Q: What does harmonic transition-state theory on RPBE//rev-vdW-DF2 give for the reaction Ru(C2H5)F4* → Ru(C2H4)F4* + H* on Ru(0001)?
A: The decadic logarithm of the forward rate coefficient in s⁻¹ at 200 °C is 3.6, the decadic logarithm of the forward rate coefficient in s⁻¹ at 300 °C is 5.1, the decadic logarithm of the forward rate coefficient in s⁻¹ at 400 °C is 6.2 and the 300 °C reverse rate constant per site at unit coverages, log10(k/s⁻¹) is 1.8.